DFT (r2SCAN) gives scandium at the indium position (Sc(In)) in rhombohedral ZnInGaO₄ (indium gallium zinc oxide) (R3m, rhombohedral) a nearest-neighbour distance dNN of Sc (neighbour: O), charge 0 of 2.14 angstrom and a displacement of Sc from the lattice site in charge state 0 of 0.01 angstrom.